compound; space group; method; remark; energy of mixing from Na2MgZnAs2 and Na2MgZnSb2 in the P-4m2 structure [meV/atom]
Na4Mg2Zn2SbAs3; Fmm2; AM05; doubtful: the cell and its end members may not have kept one structure; 8.660
Na2MgZnSbAs; Pmm2; DFT (r2SCAN); doubtful: the cell and its end members may not have kept one structure; 13.32